DFT results

At the SevenNet-0 (machine-learned potential) level, a trigonal Zn₂MgTe₃(112̄0) slab in No. 156 (thickness t = 8.7 Å) shows a γ_surf of 0.24 J/m^2.
At the LDA level, a tetragonal ordered Zr₀.₅Hf₀.₅N(110) slab in No. 123 (thickness t = 9.1 Å) (remark: doubtful: it includes the strain energy of another functional's geometry) shows a γ_surf of 2.00 J/m^2.
According to revPBE+D3(BJ), an orthorhombic CuAgS(010) slab in No. 63 (thickness t = 13.5 Å) (remark: doubtful: it includes the strain energy of another functional's geometry) has a γ_surf of 0.95 J/m^2.
According to PBEsol, a scheelite-type CrYO₄(001) slab (thickness t = 11.1 Å) has a γ_surf of 0.71 J/m^2.
At the RPBE level, a cubic Bi₂Pt(001) slab (thickness t = 10.1 Å) (remark: doubtful: it includes the strain energy of another functional's geometry) shows a γ_surf of 0.50 J/m^2.
According to PBE, the (001) surface of Ta3N5 in Cmcm (20.7 Å film) has a γ_surf of 1.63 J/m^2.
At the PBE level, an orthorhombic Al₃NiPtTi(010) slab in No. 38 (thickness t = 3.9 Å) (remark: doubtful: it includes the strain energy of another functional's geometry) shows a γ_surf of 1.73 J/m^2.
According to WC, the (110) surface of fluorite-type ScH2 in Fm-3m (10.0 Å film) (remark: doubtful: it includes the strain energy of another functional's geometry) has a γ_surf of 1.40 J/m^2.